Calculated properties

We ran ωB97M-V//ωB97X-D3(BJ) on the gas-phase dissociative electron attachment e⁻ + SO(OH) → S(OH) + O⁻ (remark: not checked against measurements) and found that its thermochemical threshold energy at 0 K is 3.48 eV.
When the gas-phase dissociative ionization e⁻ + AlH(NHMe) → AlH + NHMe⁺ (rearranged) + 2 e⁻ is calculated with r²SCAN-D4//ωB97X-D3(BJ) (remark: not checked against measurements), the thermochemical threshold energy at 0 K is 9.10 eV.
We ran B2GP-PLYP-D3(BJ)//ωB97X-D3(BJ) on the gas-phase dissociative ionization e⁻ + AlMe3(SMe2) → AlMe2(SMe2)⁺ + CH3 + 2 e⁻ (remark: not checked against measurements) and found that its thermochemical threshold energy at 0 K is 8.39 eV.
We ran CCSD(T)//ωB97X-D3(BJ) on the gas-phase dissociative electron attachment e⁻ + phenol → Ph⁻ + OH (remark: not checked against measurements) and found that its thermochemical threshold energy at 0 K is 3.61 eV.
When the gas-phase dissociative electron attachment e⁻ + MgEt(OH) → Mg(OH) + C2H5⁻ is calculated with B2GP-PLYP-D3(BJ)//ωB97X-D3(BJ) (remark: not checked against measurements), the thermochemical threshold energy at 0 K is 2.68 eV.
When the gas-phase dissociative ionization e⁻ + SiMe2(OtBu) → SiMe2 + OtBu⁺ (rearranged) + 2 e⁻ is calculated with ωB97M-V//ωB97X-D3(BJ) (remark: not checked against measurements), the thermochemical threshold energy at 0 K is 9.49 eV.
When the ionizing collision of an electron with a free Hf(O)H molecule producing HfH + O⁺ + 2e is calculated with ωB97M-V//ωB97X-D3(BJ) (remark: not checked against measurements), the thermochemical threshold energy at 0 K is 21.39 eV.
We ran r²SCAN-D4//ωB97X-D3(BJ) on the gas-phase dissociative ionization e⁻ + Ga(NEt2) → Ga⁺ + NEt2 + 2 e⁻ (remark: not checked against measurements) and found that its thermochemical threshold energy at 0 K is 9.13 eV.
We ran B2GP-PLYP-D3(BJ)//ωB97X-D3(BJ) on the gas-phase dissociative electron attachment e⁻ + CF3CH2OCF2CHF2 → CHF2CF2OCHCF3 + H⁻ (parent molecule: 1,1,2,2-tetrafluoroethyl 2,2,2-trifluoroethyl ether) (remark: not checked against measurements) and found that its thermochemical threshold energy at 0 K is 3.67 eV.
We ran CCSD(T)//ωB97X-D3(BJ) on the CF3⁻ + Sb DEA channel of gaseous Sb(CF3) (remark: not checked against measurements) and found that its thermochemical threshold energy at 0 K is 0.20 eV.
We ran PBE0-D3(BJ)//ωB97X-D3(BJ) on the gas-phase ion-pair formation e⁻ + SiH2(SMe) → SiH(SMe)⁺ + H⁻ + e⁻ (remark: not checked against measurements) and found that its thermochemical threshold energy at 0 K is 10.07 eV.
When the gas-phase dissociative electron attachment e⁻ + GaMe2(GeH3) → GaMe2 + GeH3⁻ is calculated with ωB97M-V//ωB97X-D3(BJ) (remark: not checked against measurements), the thermochemical threshold energy at 0 K is 1.22 eV.
We ran B2GP-PLYP-D3(BJ)//ωB97X-D3(BJ) on the Mo(CO)2(PF3)⁻ + CO channel of dissociative attachment to Mo(CO)3(PF3) in the gas phase (remark: not checked against measurements) and found that its thermochemical threshold energy at 0 K is 0.15 eV.
We ran r²SCAN-D4//ωB97X-D3(BJ) on the gas-phase ion-pair formation e⁻ + Ru(PhEt) → Ru⁻ + PhEt⁺ + e⁻ (PhEt: ethylbenzene) (remark: not checked against measurements; an atom's spin-orbit lowering may be too small) and found that its thermochemical threshold energy at 0 K is 9.53 eV.
When the gas-phase ion-pair formation e⁻ + MoCl5(OMe2) → MoCl5⁻ + Me2O⁺ + e⁻ is calculated with B2GP-PLYP-D3(BJ)//ωB97X-D3(BJ) (remark: not checked against measurements), the thermochemical threshold energy at 0 K is 6.57 eV.
When the gas-phase ion-pair formation e⁻ + ZrCpF3 → ZrF3⁺ + Cp⁻ + e⁻ is calculated with ωB97M-V//ωB97X-D3(BJ) (remark: not checked against measurements), the thermochemical threshold energy at 0 K is 10.30 eV.
We ran CCSD(T)//ωB97X-D3(BJ) on electron ionization of gaseous Al(OH)3 with neutral loss of Al(OH)2 to leave OH⁺ and 2 free electrons (remark: not checked against measurements) and found that its thermochemical threshold energy at 0 K is 18.49 eV.
We ran ωB97M-V//ωB97X-D3(BJ) on electron-impact cracking of Mo(CO)(NH3) gas to Mo(CO)⁺ + NH3 + 2e⁻ (remark: not checked against measurements) and found that its thermochemical threshold energy at 0 K is 7.24 eV.
We ran B2GP-PLYP-D3(BJ)//ωB97X-D3(BJ) on electron ionization of gaseous (CH2SiH3)2 with neutral loss of SiH3CH2CH2 to leave SiH3⁺ and 2 free electrons (parent molecule: 1,4-disilabutane) (remark: not checked against measurements) and found that its thermochemical threshold energy at 0 K is 11.45 eV.
We ran r²SCAN-D4//ωB97X-D3(BJ) on the gas-phase dissociative ionization e⁻ + MoO(NMe2)2 → MoO(NMe2) + NMe2⁺ + 2 e⁻ (remark: not checked against measurements; a ground state's spin is unsure; the ion is taken intact, though it has a lower isomer) and found that its thermochemical threshold energy at 0 K is 11.65 eV.
We ran ωB97M-V//ωB97X-D3(BJ) on the gas-phase ion-pair formation e⁻ + Ir(hfac)(C2H4) → Ir(hfac)⁻ + C2H4⁺ + e⁻ (hfac: hexafluoroacetylacetonato) (remark: not checked against measurements; spin-contaminated) and found that its thermochemical threshold energy at 0 K is 10.95 eV.
We ran ωB97M-V//ωB97X-D3(BJ) on the formation of the HfF3⁺/F⁻ ion pair in electron collisions with free HfF4 molecules (remark: not checked against measurements) and found that its thermochemical threshold energy at 0 K is 11.60 eV.
When the gas-phase dissociative ionization e⁻ + SnMe2Cl2 → SnMeCl2⁺ + CH3 + 2 e⁻ is calculated with B2GP-PLYP-D3(BJ)//ωB97X-D3(BJ) (remark: not checked against measurements), the thermochemical threshold energy at 0 K is 10.62 eV.
We ran CCSD(T)//ωB97X-D3(BJ) on the gas-phase dissociative electron attachment e⁻ + GeEtCl → GeCl + C2H5⁻ (remark: not checked against measurements) and found that its thermochemical threshold energy at 0 K is 2.80 eV.
When the gas-phase dissociative electron attachment e⁻ + GaHMe → GaH + CH3⁻ is calculated with PBE0-D3(BJ)//ωB97X-D3(BJ) (remark: not checked against measurements), the thermochemical threshold energy at 0 K is 1.60 eV.
When the gas-phase dissociative ionization e⁻ + GeCl2(OtBu) → GeCl(OtBu)⁺ + Cl + 2 e⁻ is calculated with B2GP-PLYP-D3(BJ)//ωB97X-D3(BJ) (remark: not checked against measurements), the thermochemical threshold energy at 0 K is 11.04 eV.
We ran ωB97M-V//ωB97X-D3(BJ) on the gas-phase dissociative electron attachment e⁻ + WCp2H → WCp2 + H⁻ (remark: not checked against measurements) and found that its thermochemical threshold energy at 0 K is 2.22 eV.
We ran B2GP-PLYP-D3(BJ)//ωB97X-D3(BJ) on the gas-phase dissociative ionization e⁻ + Zr(OtBu)4 → Zr(OtBu)3⁺ + OtBu + 2 e⁻ (remark: not checked against measurements) and found that its thermochemical threshold energy at 0 K is 10.63 eV.
When the gas-phase dissociative electron attachment e⁻ + HfCl2(OEt) → HfCl2 + OEt⁻ is calculated with PBE0-D3(BJ)//ωB97X-D3(BJ) (remark: not checked against measurements), the thermochemical threshold energy at 0 K is 3.72 eV.
When the gas-phase dissociative ionization e⁻ + HfCl(OH)3 → HfCl(OH)2⁺ + OH + 2 e⁻ is calculated with B2GP-PLYP-D3(BJ)//ωB97X-D3(BJ) (remark: not checked against measurements), the thermochemical threshold energy at 0 K is 12.60 eV.
When the gas-phase dissociative electron attachment e⁻ + (SiMe2OMe)2O → CH3Si(O)(CH3)OCH3⁻ + SiMe2(OMe) (parent molecule: 1,3-dimethoxytetramethyldisiloxane) is calculated with B2GP-PLYP-D3(BJ)//ωB97X-D3(BJ) (remark: not checked against measurements), the thermochemical threshold energy at 0 K is 2.97 eV.
We ran B2GP-PLYP-D3(BJ)//ωB97X-D3(BJ) on the gas-phase dissociative ionization e⁻ + CMe2 → CMe⁺ + CH3 + 2 e⁻ (remark: not checked against measurements; a ground state's spin is unsure) and found that its thermochemical threshold energy at 0 K is 11.93 eV.